DFT results

cubic TiSiO4 (space group F-43m), vanadium-for-Si substitution, 1 in 4 by DFT-HSE06 → computed largest Eg near the Fermi energy 2.464 eV, computed E_LUMO − E_HOMO 1.964 eV, net μ_spin per cell 1 μ_B, largest local spin magnetic moment μ_spin 0.690 μ_B
monoclinic In3Ga2P2As3(010) surface (space group Cm), 6.2 Å film by DFT-HSE06 → conduction band minimum below the vacuum level 4.44 eV
monoclinic MgCd7Se6Te2 (space group C2), neutral Cd on the Te site, 32-atom cell by r2SCAN-L → computed largest Eg near the Fermi energy 0.820 eV, computed E_LUMO − E_HOMO 0.820 eV
Be2CuGaS4 (space group I-42m) by LDA+U → CBM effective mass 0.47 m_e
Hf2Si (space group I4/mcm), Cr substituting for Hf, 1 in 16 by BLYP → DOS near EF (about ±0.4 eV) 0.506 states/eV per atom
trigonal LaPbSbO6(11-20) surface (space group P312), 5.5 Å film by DFT-r2SCAN → valence band maximum below the vacuum level 7.06 eV
tetragonal Ta-Ru-Al compound TaRu3Al2(110) surface (space group P4/mmm), 8.7 Å film by rVV10 (remark: doubtful: it includes the strain energy of another functional's geometry) → surface energy γ 2.53 J m⁻²
monoclinic HfSnS2Te2 (space group P2/m), freestanding sheet, 2 layers by r2SCAN+D3(BJ) → average nearest-neighbor distance ⟨dNN⟩ 2.658 Å, thickness t measured between outermost atomic centres 10.29 Å, average interlayer distance d 6.550 Å
tetragonal MgAlFe2Ni4C2 (space group I4/mmm) by DFT-HSE06 → volume 10.3 Å^3/atom
CsTlBr2 (space group R-3m), neutral Cs-on-Tl antisite, 28-atom cell, from the pure elements by DFT-PBEsol → formation enthalpy -2.01 eV
Ca8SnPbO10 (space group P4) by DFT-PBEsol (remark: doubtful) → hole eff. mass (directional harmonic avg.) 0.783 m_e
tetragonal Mg-Sc-Ru compound Mg3Sc2Ru (space group P4/mmm), Ca-for-Mg substitution (next to 12 Mg), 1 in 27 by DFT-r2SCAN → ΔE_sub 0.25 eV
tetragonal Mg-Hf-Ti compound Mg2Hf2Ti (space group I4/mmm), Li-for-Mg substitution, 1 in 10 by MACE-MPA-0 (machine-learned potential) → ΔE_sub 0.14 eV
orthorhombic scandium silver selenide (ScAgSe2) (space group P212121), (001) face, 13.1 Å film by PET-OMat-S+D3(BJ) (machine-learned potential) → surface energy γ 0.71 J m⁻²
orthorhombic Ta-W-Al compound TaW4Al6 (space group Amm2) by MS-PBEl → computed band gap Eg 0.00 eV
TiCo5 (space group Cmmm) by MACE-MPA-0 (machine-learned potential) (remark: without LO-TO splitting) → highest phonon wavenumber at q = 0 (without LO–TO splitting) 241 cm⁻¹
monoclinic hafnium niobium tin sulfide (Hf2NbSnS8) (space group P2/m) by r2SCAN+D3(BJ) → DOS near EF (about ±0.4 eV) 0.268 states/eV per atom
La2MnIr3 (space group R-3m), neutral Mn vacancy, 24-atom cell, from the pure elements by DFT-r2SCAN → formation enthalpy 1.69 eV
Cr-Al compound CrAl12, thin (001)-oriented layer, about 8 Å thick, with Zn for the outermost Al by DFT-HSE06 → net magnetization 0.23 Bohr magnetons per atom
monoclinic Al5P4As (space group Cm) by DFT-HSE06 → computed largest Eg near the Fermi energy 2.192 eV, computed E_LUMO − E_HOMO 2.192 eV
Fe2Pt (space group Fd-3m), Ag substituting for Pt, 1 in 8 by DFT-r2SCAN → a 6.795 Å, average bond length at the dopant site (16 nearest neighbors) 2.854 Å, change in cell volume per atom 0.765 %
tetragonal calcium rhodium germanide (CaRh2Ge2) (space group I4/mmm), Zr-for-Ca substitution, 1 in 5 by DFT-r2SCAN → a 4.115 Å, c-axis length 10.32 Å, average bond length at the dopant site (16 nearest neighbors) 3.224 Å, change in cell volume per atom -2.088 %
hexagonal calcium nickel silicide (CaNiSi2) (space group P63/mmc) by rMS-RPBEl → DOS near EF (about ±0.2 eV) 0.297 states/eV per atom
tetragonal Ag2GaGeTe4 (space group I-4) by DFT (LDA) → DOS near EF (about ±0.4 eV) 0.317 states/eV per atom